First-principles data

| Compound | Symmetry | Method | Bulk modulus K [GPa] |
|---|---|---|---|
| NaAg3C2O6 | P-3m1 | MACE-MPA-0+D3(BJ) (machine-learned potential) | 58 |
| Sn$_3$CSi$_{12}$ | P3m1 | PET-OMat-S (machine-learned potential) | 78 |
| Mg$_6$SeTe$_5$ | P3m1 | MACE-MPA-0 (machine-learned potential) | 36 |
| AlIn$_3$P$_4$ | P$\bar{4}$3m | DFT-PBEsol | 72 |
| Zn$_5$HgS$_4$Se$_2$ | Cm | PET-OMAD-S (machine-learned potential) | 68 |
| In$_5$GaAl$_2$As$_8$ | Pm | PET-OMat-S (machine-learned potential) | 53 |
| MgCd2PAs | P3m1 | PET-OMat-S (machine-learned potential) | 54 |
| antiperovskite Sr$_3$SnO | - | DFT-PBE | 44 |
| L12 Pd3Au | Pm-3m | DFT-PBE | 161 |
| Mn$_3$Fe | Pm$\bar{3}$m | DFT (LDA) | 338 |
| Lu$_2$TaNbO$_8$ | P2 | DFT-PBE | 94 |
| ZrFePdSi$_2$ | I$\bar{4}$m2 | PET-OMat-S (machine-learned potential) | 166 |